{"compound": "manganese selenide", "space_group": "Pmc21, orthorhombic", "method": "PBE", "net magnetic moment μ [Bohr magnetons per atom]": 0.00}
{"compound": "ordered Ta0.5Nb0.5C", "space_group": "Pm, monoclinic", "method": "r²SCAN+rVV10", "theoretical energy gap [eV]": 0.00}
{"compound": "AgCuPtSn", "space_group": "F-43m, cubic", "method": "PBEsol", "density of electronic states g(E) within roughly 0.2 eV on either side of the Fermi level [states/eV per atom]": 0.328, "average Fermi velocity [10⁵ m/s]": 10.00}
{"compound": "AlBP2", "space_group": "Amm2", "method": "rVV10", "mass per unit volume [g/cm3]": 2.017, "mean distance to the closest neighbouring atom [Å]": 2.002, "unit-cell parameter a [Å]": 7.340, "b lattice parameter [Å]": 3.523, "unit-cell parameter c [Å]": 19.05, "mean distance between the P site and its first-shell neighbors [Å]": 2.001}
{"compound": "gamma-stannous fluoride", "system": "-1% (001) biaxial strain", "method": "PBEsol", "remark": "without LO-TO splitting", "maximum zone-center phonon frequency (no LO-TO splitting) [1/cm]": 415}
{"compound": "C2SbV", "system": "2D slab, -1.2% in-plane biaxial strain", "method": "HSE06", "remark": "doubtful", "electron affinity χ [eV]": 5.47}
{"compound": "ScAlO3", "space_group": "I4/mcm", "method": "WC", "remark": "doubtful: it includes the strain energy of another functional's geometry", "formation energy [eV atom⁻¹]": -3.16}
{"compound": "2H-lead iodide", "space_group": "P-3m1, trigonal", "system": "-2.25% (0001) biaxial strain", "method": "PBE+D3(BJ)", "elastic strain energy [meV/atom]": 3.651, "mean in-plane stress (negative in compression) [GPa]": -0.637}
{"compound": "ordered Mg0.75Zn0.25Se", "space_group": "Cm, monoclinic", "method": "SevenNet-l3i5 (machine-learned potential)", "V/N [Å³ per atom]": 26.2}
{"compound": "MoSi4Ti2Zr", "space_group": "Pm, monoclinic", "method": "PBE", "density of electronic states g(E) within roughly 0.2 eV on either side of the Fermi level [states/eV per atom]": 0.566}
{"compound": "MgSe3Te3Zn5", "space_group": "P3m1, trigonal", "method": "r²SCAN+rVV10", "formation energy [eV atom⁻¹]": -0.71}
{"compound": "ordered AlSe0.5S0.5", "space_group": "P-6m2, hexagonal", "method": "optB88-vdW", "remark": "doubtful: it includes the strain energy of another functional's geometry", "formation energy [eV atom⁻¹]": -0.95}
{"compound": "Bi2SSeTe", "space_group": "R3m, rhombohedral", "system": "-0.5% (0001) biaxial strain", "method": "PBE+D3(BJ)", "elastic strain energy [meV/atom]": 0.384, "mean in-plane stress (negative in compression) [GPa]": -0.415}
{"compound": "Ga3AlAs3Sb", "space_group": "Cm", "system": "+0.8% uniaxial strain along [001]", "method": "GFN1-xTB (tight binding)", "V/N [Å³ per atom]": 24.6}
{"compound": "CN3Nb2Sc2", "space_group": "R-3m, rhombohedral", "system": "-2% (0001) biaxial strain", "method": "PBEsol", "perpendicular strain ε_⊥ along the (0001) normal [%]": 1.348}
{"compound": "GeSc2Se2Te2", "space_group": "Imm2, orthorhombic", "system": "(001) plane strained biaxially by -3%, remaining dimensions unchanged", "method": "LDA", "remark": "doubtful", "maximum first-shell bond length around tellurium [Å]": 2.903}